Simulation summary

r2SCAN meta-GGA run on low-density a-InGaZnO₄ (ρ = 5.24 g/cm³), In atom (neighbours O at 2.10, 2.11, 2.12, 2.14 and 2.17 Å; nearest metal Ga at 3.13 Å; 4.79 Å from the defect) at an O vacancy (charge +1; the missing O was bonded to 2 Ga and 2 Zn; nearest metals Ga at 1.7 Å, Zn at 2.1 Å, Zn at 2.3 Å, Ga at 2.6 Å and Zn at 3.5 Å) (remark: not checked against measurements; a learned potential made the glass; the structure isn't a minimum in HSE06; this method's Ga and In couplings were 30 to 70% too small in two measured radicals; the isotropic part lacks core polarization; this form is never the stable one in HSE06) finished: isotropic ¹¹⁵In hyperfine coupling = 157 MHz, principal ¹¹⁵In hyperfine value (smallest in size) = 153 MHz, principal ¹¹⁵In hyperfine value (middle in size) = 153 MHz, principal ¹¹⁵In hyperfine value (largest in size) = 164 MHz